[r2SCAN molecular dynamics] initially bare monoclinic HfO2(-111), then modified (O replaced by 2 F: 3.1 per nm²), recoil ejection of HfF from the surface, kick along the outward normal to the group HfF as a whole with ligands that it shared with its neighbours, which has 4 Hf-O, 2 Hf-F and 1 F-Hf bonds to the surface and whose Hf lies 1.78 Å below the highest atom, 1.31 nm² cell at 0 K, one trajectory after a recoil of 16.55 eV, the departing fragment being the kicked atoms with any ligands that hung on them, less any that have broken away (remark: may be off, as the trajectory didn't conserve energy well): rise of the departing fragment (at 150.43 fs) = 3.51 Å, rise of the departing fragment (at 206.83 fs) = 4.01 Å, rise of the departing fragment (at 281.67 fs) = 4.52 Å